Calculated properties

| Compound | System | Theory | Remark | ΔE$_{seg}$,FS from substitutional bulk Mo, solute in as-cleaved position, negative if bound [eV] |
|---|---|---|---|---|
| Ag at the Σ7 (321)/[-111] symmetric tilt GB in bcc Mo | 1 solute atom per 0.93 nm² | DFT-r2SCAN | not checked against measurements | -1.43 |